DFT results

Crystal	Space group	System	lab value	Method	Remark	Result
(11-20)-oriented HfWVC3 surface	No. 156	4.7 Å film	-	PBE	-	surface formation energy 2.95 J/m^2
(110)-oriented TaNbC2 surface	No. 123	8.9 Å film	-	PBE	doubtful: it includes the strain energy of another functional's geometry	surface formation energy 1.40 J/m^2
La3Ti2AlO9	No. 164	-	-	PBEsol	-	magnetization M 0.07 μ_B/atom
4H-Ag	P63/mmc	(0001) surface, 7.1 Å film	-	SCC-DFTB (tight binding)	-	density of states N(E) averaged over approximately E_F ± 0.2 eV 0.370 states/eV per atom
(100)-oriented FeNiB2 surface	No. 31	6.1 Å film	-	PBEsol	doubtful	work function φ 5.17 eV
Hf3Nb3C5	No. 8	-	-	PBE	-	density of states N(E) averaged over approximately E_F ± 0.4 eV 0.295 states/eV per atom
(110)-oriented CsTlClI surface	No. 99	17.1 Å film	-	HSE06@PBE	-	calculated minimum direct energy gap 3.326 eV
TaNbO5	No. 26	-	-	rSCAN	doubtful: it includes the strain energy of another functional's geometry	E_form -2.99 eV/atom
WN	-	(10-10)-cut slab, about 8 Å thick, with In for the outermost W	-	PBEsol	-	density of states N(E) averaged over approximately E_F ± 0.2 eV 0.423 states/eV per atom
Na2Te	-	(110)-cut slab, about 8 Å thick, with Ag for the outermost Na	-	PBE	-	ionisation energy 5.25 eV
AlAs	-	(110) film, about 10 Å thick	-	HSE06+D3(BJ)	-	conduction band minimum below the vacuum level 4.36 eV
(110)-oriented chalcopyrite BeSiAs2 surface	No. 122	3.8 Å film	-	LAK	-	conduction band minimum below the vacuum level 4.24 eV
NaCl	-	-	shear modulus = 15 GPa (cubic, polycrystal, 293 K), Young's modulus = 38 GPa (cubic, 293 K, polycrystal average from single-crystal data), C11 = 48.6 GPa (NaCl type, single crystal), C12 = 12.3 GPa (rock-salt, single crystal, 293 K), C44 = 13.3 GPa (single crystal, 295 K), Poisson's ratio = 0.252 (halite)	PBE	-	G_VRH 14.19 GPa; Young's modulus E in the Hill approximation 35.51 GPa; C11 47.04 GPa; C12 12.18 GPa; C44 12.36 GPa; VRH Poisson's ratio 0.251
Al3PAs2	No. 44	neutral vacant aluminum site (Vac_Al) (next to 2 As and 2 P), 30-atom cell	-	r²SCAN	-	mean outward NN displacement Δr around the defect -0.009 Å; largest displacement magnitude among host-lattice atoms 0.163 Å
Fe2As	P4/nmm	(001) surface, 5.8 Å film	-	PBEsol	-	density of states N(E) averaged over approximately E_F ± 0.2 eV 0.732 states/eV per atom; degree of spin polarisation around E_F -20.51 %; maximum local spin moment 2.379 μ_B
SiGe	No. 26	-	-	PBE	-	lattice parameter a 3.960 Å; cell length b 5.591 Å; c-axis length 11.89 Å
TiSi	No. 65	zirconium at the titanium position (Zr_Ti), 6.25% Zr	-	LDA	-	lattice parameter a 3.604 Å; cell length b 4.125 Å; c-axis length 3.776 Å; mean distance between the dopant and its 12 nearest neighbours 2.784 Å; ΔV/V (per-atom volumes) 1.589 %
Nb2O5	No. 11	ultrathin sheet, 1 layer	Nb2O5 (phase not stated): electron affinity = 4.25 eV	HSE06@PBE	-	conduction band minimum below the vacuum level 5.62 eV
Au3In	No. 59	gallium at the indium position (Ga_In), 12.5% Ga	-	r²SCAN	-	lattice parameter a 4.680 Å; cell length b 6.054 Å; c-axis length 5.173 Å; mean distance between the dopant and its 12 nearest neighbours 2.929 Å; ΔV/V (per-atom volumes) -0.609 %
GaAlO3	No. 155	-	-	SevenNet-l3i5+D3(BJ) (machine-learned potential)	-	B_0 221 GPa
MgPb	No. 166	-	-	PBE	-	atomic volume 26.9 Å³ per atom
TaNb3N4	No. 187	carbon at the nitrogen position (C_N) (next to 6 Nb), 1 in 16	-	PBEsol	doubtful	density of states N(E) averaged over approximately E_F ± 0.4 eV 0.180 states/eV per atom
(11-20)-oriented LiNbS3 surface	No. 161	9.5 Å film	-	LDA	-	ionisation energy 6.46 eV
(11-20)-oriented CuPt-ordered InGaSb2 surface	-	11.4 Å film	-	HSE06+D3(BJ)-ATM	-	ionisation energy 4.86 eV
AuCu3O2	R-3m	(0001) surface, 8.7 Å film	-	WC	-	ionisation energy 5.51 eV
Ge3Si7	No. 44	neutral silicon-on-germanium antisite (Si_Ge) (site 1 of 2), 30-atom cell, Si-rich	-	r2SCAN+rVV10	doubtful: it includes the strain energy of another functional's geometry	formation energy 0.02 eV
(010)-oriented SnGe2SeTe2 surface	No. 8	6.3 Å film	-	HSE06@PBE	-	calculated band gap E_g 1.22 eV
Co4GeSi3	No. 146	neutral silicon-on-cobalt antisite (Si_Co) (next to 6 Co, 1 Ge and 6 Si), 32-atom cell, from the pure elements	-	PBE	-	formation energy 3.31 eV
(110)-oriented GeNiSi surface	No. 216	4.0 Å film	-	PBEsol	doubtful: it includes the strain energy of another functional's geometry	surface formation energy 1.22 J/m^2
Co	Fm-3m	(001) surface, 14.0 Å film	-	vdW-DF-cx	-	magnetization M 1.62 μ_B/atom
(100)-oriented monoclinic InGaO3 surface	No. 12	12.7 Å film	-	PBE	-	conduction band minimum below the vacuum level 4.96 eV
GeSn5N8	No. 6	-	-	r²SCAN	doubtful	hole conductivity effective mass (directional harmonic mean) 2.149 m_e